Computed values

At the BEEF-vdW level, the Ru6Nb2B(111) surface (Fm-3m, no. 225) (4.5 Å film) shows a DOS within ~0.2 eV of EF of 1.383 states/eV per atom. At the r²SCAN level, the Sc6SeS5(010) surface (C2/m, no. 12) (5.5 Å film) shows a surface formation energy of 1.17 J/m2. According to r²SCAN, Ba4AgIn (P4/mmm) has a DOS within ~0.2 eV of EF of 1.152 states/eV per atom. According to HSE, the Sn2Pb3S3Se2(100) surface (I4mm, no. 107) (8.4 Å film) has an EA of 3.37 eV. According to CAM-B3LYP, neutral interstitial H in Ca3UO6 (tricalcium uranate) (R-3, no. 148) (40-atom cell) has a calculated energy of the lowest unoccupied state relative to the highest occupied state of 5.303 eV, a total spin moment per cell of 1 μB and a largest single-site spin moment (m_max) of 1.059 μB. According to HSE, a (010) film of HfZr3Nb (about 14 Å thick (on the ordered crystal's own axes)) has a DOS within ~0.2 eV of EF of 0.971 states/eV per atom. According to HSE, a neutral Au vacancy (next to 3 Au) in GaAu3Sr2 (Pmm2, no. 25) (24-atom cell, from the pure elements) (remark: doubtful: it includes the strain energy of another functional's geometry) has a defect formation enthalpy ΔHf of 1.03 eV. At the HSE level, Mn2MgF6 (R-3, no. 148) shows a volume of 15.6 A^3/atom.